{"compound": "V_O point defect at the 180° DW on (010) in o-Hf0.5Zr0.5O2 (Pca2_1)", "system": "wall propagation by O passage through the cation plane, tetragonal mode flipped with zero polar-layer shift (local Pbca stacking), (001)-layered cations, defect charge +1, 3-fold O site at (0.25, 0.75, 0.25) of the nonpolar prototype cell, areal defect density 1/(53 Å²)", "method": "PBEsol on r2SCAN+rVV10 geometries", "remark": "not checked against measurements; uncorrected for its images' field, which can attract the wall", "energy barrier for the domain wall to step through the defect in the easier direction [eV]": 0.726, "harder-direction activation barrier for a domain-wall step across the defect [eV]": 0.826, "overall DW propagation barrier across the defect site (easier direction) [eV]": 0.858, "overall barrier to wall passage through the defect, higher-barrier direction [eV]": 0.861}